* wurtzite GaN (space group P63mc), B on Ga's site next to interstitial Ga, charge 0, spin 1/2, about Cs symmetry, nucleus: N with 4 Ga at 1.91 to 1.98 Å, 2.66 Å from the atom with the most spin, mean of 2 alike: HSE06 smallest-magnitude principal value of the ¹⁴N hyperfine tensor 2.68 MHz, intermediate-magnitude principal value of the ¹⁴N hyperfine tensor 2.69 MHz, ¹⁴N HFC tensor principal value of greatest magnitude 4.41 MHz, core contribution to A_iso(¹⁴N) -0.41 MHz
* wurtzite aluminum nitride, (Si_Al–C_N) defect complex, charge +1, spin 1/2, about Cs symmetry, nucleus: N with 4 Al at 1.88 to 1.91 Å, 3.02 Å from the atom with the most spin, mean of 2 alike: HSE06 smallest-magnitude principal value of the ¹⁴N hyperfine tensor 2.01 MHz, intermediate-magnitude principal value of the ¹⁴N hyperfine tensor 2.05 MHz, ¹⁴N HFC tensor principal value of greatest magnitude 10.3 MHz, core contribution to A_iso(¹⁴N) -2.63 MHz
* h-boron nitride, point defect Al_B, at the measured lattice, charge -1, spin 1/2, about Cs symmetry, nucleus: N with 3 B at 1.43 to 1.49 Å, 1.49 Å from the atom with the most spin, mean of 2 alike: HSE06 (remark: this charge is never the stable one) smallest-magnitude principal value of the ¹⁴N hyperfine tensor 7.73 MHz, intermediate-magnitude principal value of the ¹⁴N hyperfine tensor 8.00 MHz, ¹⁴N HFC tensor principal value of greatest magnitude 14.2 MHz, core contribution to A_iso(¹⁴N) -1.59 MHz